Computed values

formula; symmetry; theory; G_Hill [GPa]; Hill-averaged Young's modulus [GPa]; Hill-averaged Poisson ratio; aggregate compressional wave velocity VP [km/s]; speed of sound (shear waves, polycrystal) [km/s]
ordered Mg0.25Cd0.5Zn0.25S0.25Te0.75; Amm2; DFT-PBEsol; 15.28; 41.07; 0.344; 3.552; 1.733